Calculated properties

amorphous InGaZnO4 of low density (5.24 g/cm³), O atom (bonded to 4 In at 2.16 to 2.23 Å), defect-free, quenched sample 8
functional: HSE06 on r2SCAN geometries
remark: such values missed their lab check; a learned potential made the glass
¹⁷O QCC (C_Q): 1.91 MHz